Mg2ZrIr3 (Cmmm), (010) surface, 20.1 Å film
functional: PET-OMAD-S (machine-learned potential)
surface energy: 2.23 J/m²